Crystal	Space group	Case	Functional	Remark	Result
alpha-Al$_{2}$O$_{3}$	#167	Sc atom occupying an Al lattice site (ScAl), μ$_{tot}$(q = 0) = 0 μB, μ$_{tot}$(q = -1) = 1 μB	DFT-HSE06	such barriers missed their lab check, and real ones can be far lower	classical barrier to electron trapping by the defect in charge state 0, from configuration-coordinate curves 0.10 eV
bixbyite Y$_{2}$O$_{3}$	-	Cu atom occupying an Y lattice site (CuY), Y site in a shell of 6 O, mean radius 2.28 Å, charge states 0 and -1 with net moments of 2 μB and 1 μB respectively, the -1 state being metastable	DFT-HSE06	the host also self-traps holes; such barriers missed their lab check, and real ones can be far lower	classical hole trapping barrier from configuration-coordinate potential energy curves, defect charge -1 before capture 0.07 eV; Marcus activation energy for hole capture by the defect in charge state -1 0.03 eV
zinc-blende Si$_{0.5}$Ge$_{0.5}$	-	H–C complex (H$_\text{i}$–C$_\text{Si}$), ordered alloy, total magnetic moment 0 μB for q = +1 and 1 μB for q = 0	HISS	the same atoms are lower as another defect; such barriers missed their lab check, and real ones can be far lower	classical hole trapping barrier from configuration-coordinate potential energy curves, defect charge 0 before capture 0.02 eV; Marcus activation energy for hole capture by the defect in charge state 0 0.04 eV
zinc-blende ZnS	F-43m	interstitial H, net spin 0 μB at charge +1 and 1 μB at charge 0	HISS	a lower electronic state was found; one charge is never the lowest (negative U); one vibration describes it poorly; from an extrapolated curve; such barriers missed their lab check, and real ones can be far lower	classical barrier to electron trapping by the defect in charge state +1, from configuration-coordinate curves 0.15 eV
α-quartz SiO$_{2}$	#154	H–S complex (H$_\text{i}$–S$_\text{O}$), net magnetization 1 μB (q = +2), 0 μB (q = +1), metastable geometry for q = +1	DD-r2SCAN	the same atoms are lower as another defect; the pair isn't bound at some charges; such barriers missed their lab check, and real ones can be far lower	classical hole trapping barrier from configuration-coordinate potential energy curves, defect charge +1 before capture 0.10 eV; Marcus activation energy for hole capture by the defect in charge state +1 0.08 eV
sphalerite ZnSe	-	Ti atom occupying a Zn lattice site (TiZn), μ$_{tot}$(q = +2) = 0 μB, μ$_{tot}$(q = +1) = 1 μB	DFT-HSE06	from an extrapolated curve; such barriers missed their lab check, and real ones can be far lower	classical barrier to electron trapping by the defect in charge state +2, from configuration-coordinate curves 1.85 eV
wurtzite AlN	#186	H–Ti complex (H$_\text{i}$–Ti$_\text{Al}$), net magnetization 0 μB (q = +2), 1 μB (q = +1), metastable geometry for q = +1	DD-r2SCAN	one charge is never the lowest (negative U); the pair isn't bound at some charges; such barriers missed their lab check, and real ones can be far lower	classical barrier to electron trapping by the defect in charge state +2, from configuration-coordinate curves 1.76 eV; Marcus barrier for conduction-band electron capture by the +2 charge state 1.45 eV; classical hole trapping barrier from configuration-coordinate potential energy curves, defect charge +1 before capture 1.97 eV; Marcus activation energy for hole capture by the defect in charge state +1 1.70 eV
tetragonal SrTiO3	I4/mcm	Os on Ti's site, net spin 3 μB at charge +1 and 2 μB at charge 0	DD-r2SCAN	the carrier changes its orbital on the way; depends on the cell's size; may include a distortion of the host itself; from an extrapolated curve; such barriers missed their lab check, and real ones can be far lower	classical barrier to electron trapping by the defect in charge state +1, from configuration-coordinate curves 0.00 eV
rutile (TiO$_{2}$)	-	Mo atom occupying a Ti lattice site (MoTi), μ$_{tot}$(q = +1) = 1 μB, μ$_{tot}$(q = 0) = 2 μB	DFT-HSE06	depends on the cell's size; such barriers missed their lab check, and real ones can be far lower	classical barrier to electron trapping by the defect in charge state +1, from configuration-coordinate curves 0.00 eV; Marcus barrier for conduction-band electron capture by the +1 charge state 0.00 eV
c-BN	-	vanadium atom occupying a B lattice site, μ$_{tot}$(q = +1) = 1 μB, μ$_{tot}$(q = 0) = 2 μB	HISS	such barriers missed their lab check, and real ones can be far lower	classical hole trapping barrier from configuration-coordinate potential energy curves, defect charge 0 before capture 1.19 eV; Marcus activation energy for hole capture by the defect in charge state 0 0.97 eV
InGaZnO$_{4}$	#10	N–Mg complex (NO–MgZn), cation-ordered model, O sublattice site surrounded by 2 Ga + 2 Zn at 2.03 Å on average, spin moment 1 μB at charge +2 and 0 μB at charge +1, higher-energy local minimum at charge +2	DFT-HSE06	one charge is never the lowest (negative U); the pair isn't bound at some charges; such barriers missed their lab check, and real ones can be far lower	classical barrier to electron trapping by the defect in charge state +2, from configuration-coordinate curves 0.04 eV; Marcus barrier for conduction-band electron capture by the +2 charge state 0.05 eV; classical hole trapping barrier from configuration-coordinate potential energy curves, defect charge +1 before capture 0.03 eV; Marcus activation energy for hole capture by the defect in charge state +1 0.03 eV
monoclinic HfO2	P21/c	Ca on Hf's site next to interstitial F, net spin 1 μB at charge -2 and 0 μB at charge -3, in a metastable form at charge -2	DFT-r2SCAN	one charge is never the lowest (negative U); the host also self-traps holes; from an extrapolated curve; such barriers missed their lab check, and real ones can be far lower	classical hole trapping barrier from configuration-coordinate potential energy curves, defect charge -3 before capture 0.01 eV; Marcus activation energy for hole capture by the defect in charge state -3 0.01 eV
hexagonal La$_{2}$O$_{3}$	#164	Cr atom occupying a La lattice site (CrLa), μ$_{tot}$(q = 0) = 3 μB, μ$_{tot}$(q = -1) = 4 μB	DD-r2SCAN	one vibration describes it poorly; from an extrapolated curve; such barriers missed their lab check, and real ones can be far lower	classical barrier to electron trapping by the defect in charge state 0, from configuration-coordinate curves 0.17 eV
c-Si	-	S–Pt complex (SSi–PtSi), μ$_{tot}$(q = +2) = 0 μB, μ$_{tot}$(q = +1) = 1 μB	DFT-r2SCAN	the carrier changes its orbital on the way; such barriers missed their lab check, and real ones can be far lower	classical hole trapping barrier from configuration-coordinate potential energy curves, defect charge +1 before capture 0.00 eV; Marcus activation energy for hole capture by the defect in charge state +1 0.00 eV
hexagonal GaN	-	Mn–Ge complex (MnGa–GeGa), μ$_{tot}$(q = +1) = 4 μB, μ$_{tot}$(q = 0) = 5 μB	HISS	such barriers missed their lab check, and real ones can be far lower	classical barrier to electron trapping by the defect in charge state +1, from configuration-coordinate curves 1.14 eV; Marcus barrier for conduction-band electron capture by the +1 charge state 1.38 eV; classical hole trapping barrier from configuration-coordinate potential energy curves, defect charge 0 before capture 0.17 eV; Marcus activation energy for hole capture by the defect in charge state 0 0.09 eV
C	#227	substitutional N impurity (NC), μ$_{tot}$(q = 0) = 1 μB, μ$_{tot}$(q = -1) = 0 μB	DFT-r2SCAN	such barriers missed their lab check, and real ones can be far lower	classical barrier to electron trapping by the defect in charge state 0, from configuration-coordinate curves 0.00 eV; Marcus barrier for conduction-band electron capture by the 0 charge state 0.00 eV
monoclinic ZrO$_{2}$	-	N interstitial (N$_\text{i}$), μ$_{tot}$(q = +3) = 0 μB, μ$_{tot}$(q = +2) = 1 μB	HISS	the host also self-traps holes; such barriers missed their lab check, and real ones can be far lower	classical hole trapping barrier from configuration-coordinate potential energy curves, defect charge +2 before capture 0.00 eV; Marcus activation energy for hole capture by the defect in charge state +2 0.00 eV
fluorite CaF$_{2}$	-	F vacancy defect (VF), μ$_{tot}$(q = +1) = 0 μB, μ$_{tot}$(q = 0) = 1 μB	DFT-HSE06	from an extrapolated curve; such barriers missed their lab check, and real ones can be far lower	classical barrier to electron trapping by the defect in charge state +1, from configuration-coordinate curves 0.00 eV; Marcus barrier for conduction-band electron capture by the +1 charge state 0.00 eV
zinc-blende GaP	F-43m	Pt on Ga's site, net spin 1 μB at charge 0 and 0 μB at charge -1	HISS	the spin is unsure; a lower electronic state was found; from an extrapolated curve; such barriers missed their lab check, and real ones can be far lower	classical hole trapping barrier from configuration-coordinate potential energy curves, defect charge -1 before capture 0.66 eV
beta-Ga2O3	C2/m	Zr on Ga's site next to a vacancy of Ga, on the Ga site with 4 O neighbours at a mean 1.84 Å and the Ga site with 4 O neighbours at a mean 1.84 Å, net spin 2 μB at charge 0 and 1 μB at charge -1	HISS	it has rearranged away from the named sites; one charge is never the lowest (negative U); from an extrapolated curve; such barriers missed their lab check, and real ones can be far lower	classical barrier to electron trapping by the defect in charge state 0, from configuration-coordinate curves 0.36 eV
sphalerite-type CdTe	-	Os atom occupying a Cd lattice site (OsCd), μ$_{tot}$(q = +1) = 1 μB, μ$_{tot}$(q = 0) = 2 μB	DFT-r2SCAN	the spin is unsure; from an extrapolated curve; such barriers missed their lab check, and real ones can be far lower	classical barrier to electron trapping by the defect in charge state +1, from configuration-coordinate curves 0.08 eV; classical hole trapping barrier from configuration-coordinate potential energy curves, defect charge 0 before capture 0.44 eV
HfZrO4	Pc	Ag on Hf's site, net spin 0 μB at charge -1 and 1 μB at charge -2	DFT-HSE06	the host also self-traps holes; such barriers missed their lab check, and real ones can be far lower	classical hole trapping barrier from configuration-coordinate potential energy curves, defect charge -2 before capture 0.20 eV; Marcus activation energy for hole capture by the defect in charge state -2 0.11 eV
rock-salt MgO	-	Os atom occupying a Mg lattice site (OsMg), μ$_{tot}$(q = 0) = 0 μB, μ$_{tot}$(q = -1) = 1 μB	DFT-r2SCAN	from an extrapolated curve; such barriers missed their lab check, and real ones can be far lower	classical barrier to electron trapping by the defect in charge state 0, from configuration-coordinate curves 0.41 eV; Marcus barrier for conduction-band electron capture by the 0 charge state 0.40 eV; Marcus activation energy for hole capture by the defect in charge state -1 2.33 eV
ZnTe	#216	Sn atom occupying a Zn lattice site (SnZn), μ$_{tot}$(q = +2) = 0 μB, μ$_{tot}$(q = +1) = 1 μB	HISS	from an extrapolated curve; such barriers missed their lab check, and real ones can be far lower	classical barrier to electron trapping by the defect in charge state +2, from configuration-coordinate curves 1.26 eV